First-principles data

Compound  Space group  System  Method  Volumetric change [%]
rhombohedral MgN2Sn  R3m  at a pressure of 7.5 GPa  DFT-PBE  -5.646